1. F diffusion along the coincidence-site-lattice interface between Cu(111) and β-Si3N4(0001), matched at 9:1 surface cells, rotated by 0°, Si3N4 strained by -0.3% and -0.3%: RPBE (remark: the same calculation in r2SCAN missed its lab check; an idealized interface) F_Cu–V_Cu pair migration barrier along [-101] 2.35 eV, F_Cu–V_Cu pair migration barrier along [1-21] 2.35 eV, F interstitial migration barrier along [-101] 2.16 eV, F interstitial migration barrier along [1-21] 2.16 eV